First-principles data

amorphous HfO2 with 6.7 OH per nm², surface O atom (bonded to 3 Hf; 3.9 Å below the adsorbate-free surface's top heavy atom) beside reacted SiH3Cl (split into SiH3 (on O) and Cl (on Hf)), coverage 0.84 per nm²; r2SCAN ΔSCF on r2SCAN+rVV10 geometries (remark: its lab check passed, but had no case like this; one small patch, and a learned potential made the glass; other products may be lower); O 1s core-level binding energy (CLBE, from the surface's pre-adsorption vacuum level, aligned to one measured peak) 534.19 eV; ΔEB(O 1s) relative to the substrate line -0.16 eV; O 1s initial-state shift vs. the substrate line -0.24 eV; screening component of the substrate-referenced oxygen 1s binding-energy shift 0.08 eV